[r2SCAN+SOC] RbScSnBr₆ (rubidium scandium tin bromide) (space group P312, No. 149): valence-band spin splitting = 88 meV, CB spin splitting = 18 meV